Calculations on Ga substituting for Si in ZnSiN2 (R3m) (under -1.6% of biaxial strain in the (0001) plane (on the ordered crystal's own axes), 1 in 7) with r2SCAN (remark: doubtful: it includes the strain energy of another functional's geometry) yield a ΔE_sub of 0.99 eV.
Calculations on a N substitutional on O (next to 1 Si) in sillimanite (Al2SiO5) (Pnma) (1 in 20) with SevenNet-0+D3(BJ) (machine-learned potential) yield a ΔE_sub of 5.29 eV.
With r2SCAN+rVV10, we obtain for a Ga substitutional on Al (site 3 of 4) in TiMoAl4 (Amm2) (1 in 24) (remark: doubtful: it includes the strain energy of another functional's geometry) a ΔE_sub of 0.09 eV.
With MS2, we obtain for a Zn substitutional on Cu in CuCr2Se4 (I4_1/amd) (1 in 4) (remark: doubtful: it includes the strain energy of another functional's geometry) a ΔE_sub of -0.99 eV.
Calculations on P substituting for S (site 3 of 3) in WMoS3Te (P3m1) (1 in 12) with PET-OMat-S+D3(BJ) (machine-learned potential) yield a ΔE_sub of 1.29 eV.
Calculations on a Cl substitutional on O in TiO2-II (Pbcn) (1 in 16) with r2SCAN (remark: doubtful) yield a ΔE_sub of 3.97 eV.
Calculations on a C substitutional on N (site 6 of 8) in ordered ZnSi0.75Ge0.25N2 (P1) (1 in 16) with PBEsol yield a ΔE_sub of 3.90 eV.
Calculations on Ge substituting for P in Al4PAs2Sb (P-42m) (1 in 4) with PBEsol+D3(BJ) (remark: doubtful: it includes the strain energy of another functional's geometry) yield a ΔE_sub of 1.72 eV.
Calculations on a Pt substitutional on Cu (site 2 of 2) in Ni3Cu3Sn2 (Pmm2) (1 in 12) with PBEsol yield a ΔE_sub of -0.58 eV.
Calculations on an As substitutional on Ge in Ti4GeC3 (P-43m) (1 in 4) with PBE yield a ΔE_sub of -1.80 eV.
Calculations on a Si substitutional on Al (site 1 of 2) in ordered In0.5Al0.5BP2 (Amm2) (1 in 4) with PBEsol yield a ΔE_sub of 1.10 eV.
With PBE, we obtain for Cl substituting for O (next to 1 Ir and 2 Pt) in IrPtO4 (P-421m) (1 in 16) a ΔE_sub of 2.60 eV.